DFT results

Calculations on Ti in place of one Si atom 4.5 Å below the Si-terminated hexagonal MoSi2(10-11) surface with BEEF-vdW on rescaled rev-vdW-DF2 geometries (remark: the same calculation in rev-vdW-DF2 missed its lab check on pure metals) yield a substitution energy (Ti taken from solid Ti, Si returned to solid Si) of 0.56 eV. With B2GP-PLYP-D3(BJ)//ωB97X-D3(BJ), we obtain for the gas-phase dissociative electron attachment e⁻ + BF3(NCMe) → BF2(NCMe) + F⁻ (NCMe: acetonitrile) (remark: not checked against measurements) a thermochemical threshold energy at 0 K of 2.55 eV. With r²SCAN+rVV10, we obtain for the reaction N-H* + HfCp(NMe2)3 → N-Hf(NMe2)3* + CpH (first ligand exchange) on β-Si3N4(0001) terminated with 6.0 NH2 and 6.0 NH groups per nm² (1.50 nm² cell) a H-C distance at the transition state (a bond that the reaction forms) of 1.39 Å, a Hf-N distance at the transition state (a bond that the reaction forms) of 2.20 Å, a N-H distance at the transition state (a bond that the reaction breaks) of 1.39 Å, a Hf-C distance at the transition state (a bond that the reaction breaks, shortest of 5) of 2.87 Å, a Hf-C distance at the transition state (a bond that the reaction breaks, longest of 5) of 4.18 Å and a lower bound on the transition state's imaginary frequency of 1253 cm-1. With PBE0-D3(BJ), we obtain for the gas-phase reaction RhI2 → RhI + I (remark: not checked against measurements; a ground state's spin is unsure; spin-orbit coupling is treated only roughly) a bond dissociation enthalpy at 298 K of 198.4 kJ/mol and a reaction entropy at 298 K and 1 bar of 120 J/(mol K). Calculations on a Zn atom (with a share of the trapped electrons; neighbours O at 1.90, 2.00 and 2.01 Å; nearest metal In at 2.60 Å; 2.64 Å from the defect) at interstitial H (charge -1; as a hydroxyl; nearest metals Zn at 2.4 Å, Ga at 2.4 Å, Zn at 2.6 Å, Ga at 2.9 Å and Zn at 3.2 Å) in amorphous In-Ga-Zn oxide (In:Ga:Zn = 1:3:6) with HSE06 ΔSCF on r²SCAN geometries (remark: not checked against measurements; a learned potential made the glass; it may ionize in a larger cell; metals trap two of the electrons, and in HSE06 such forms are almost never as stable as charge +1; without the cell's charged background, about 0.2 eV higher per unit of positive charge) yield a core-level Zn 2p binding-energy shift (relative to its element's mean in the defect-free film) of -0.36 eV. With RPBE//rev-vdW-DF2, we obtain for the reaction 5 MoO2Br2(g) + 8 SiCl4(g) + 21 H2(g) → Mo5Si3(s) + 5 SiBr2Cl2(g) + 22 HCl(g) + 10 H2O(g) (remark: this method missed its lab check, putting depositions too far uphill) an electronic reaction energy of 9.89 eV, a reaction free energy with each gas at 1 bar (200 °C) of 8.21 eV, a reaction free energy with each gas at 1 bar (300 °C) of 7.47 eV and a reaction free energy with each gas at 1 bar (400 °C) of 6.76 eV. Calculations on the gas-phase dissociative ionization e⁻ + ZrCp(OH)2 → ZrCp(OH)⁺ + OH + 2 e⁻ with ωB97M-V//ωB97X-D3(BJ) (remark: not checked against measurements) yield a thermochemical threshold energy at 0 K of 11.15 eV. With r²SCAN + a Boltzmann size-effect model, we obtain for Heusler MgNi2In (space group Fm-3m) ((001) top surface, current in that plane and perpendicular to [110], single crystal with fully diffuse surfaces) (remark: not checked against measurements; its bulk resistivity comes from a calculation that missed its lab check) a square-wire resistivity at 295 K (5 nm wide) of 24.0 μΩ cm, a square-wire resistivity at 295 K (10 nm wide) of 15.3 μΩ cm and a square-wire resistivity at 295 K (20 nm wide) of 10.8 μΩ cm. With r²SCAN + SOC + a Boltzmann size-effect model, we obtain for Rh2Si (space group Pnma) (averaged over orientations, single crystal with fully diffuse surfaces) (remark: not checked against measurements; its bulk resistivity comes from a calculation that missed its lab check) a square-wire resistivity at 295 K (5 nm wide) of 93.4 μΩ cm, a square-wire resistivity at 295 K (10 nm wide) of 77.5 μΩ cm, a square-wire resistivity at 295 K (20 nm wide) of 69.8 μΩ cm and a square-wire resistivity at 295 K (50 nm wide) of 65.4 μΩ cm. With r2SCAN meta-GGA, we obtain for the NbOI2-type NbOCl2 monolayer (in a form with the cell's two metals shifted opposite ways, on its own relaxed lattice) (remark: not checked against measurements) an energy relative to the polar form of 4.98 meV per 8-atom cell. With DFT (PBEsol), we obtain for a 3-atom gold nucleus on clean TiN(111) (Ti-terminated) (lowest form found, unreacted with the surface) (remark: the same calculation in r2SCAN+rVV10 missed its lab check; the program warned about an electronic state; the slab's magnetism may be an artefact) a binding energy per atom against isolated adatoms (positive if bound) of 0.07 eV and an energy to detach one atom as an isolated adatom of 0.13 eV. With rev-vdW-DF2 on r²SCAN+rVV10 geometries, we obtain for the reaction Si-O + CH3OH → Si-OCH3 + H-O of one molecule with one Si-O bond in amorphous SiO2 (mean over 3 typical bonds) (remark: barely checked against measurements; a learned potential made the glass; probably about 0.2 eV too low, to judge by coupled cluster on molecules) a transition-state energy (relative to the free gas and the empty glass) of 1.25 eV and an activation barrier (from the molecule's lowest state beside the bond) of 1.35 eV.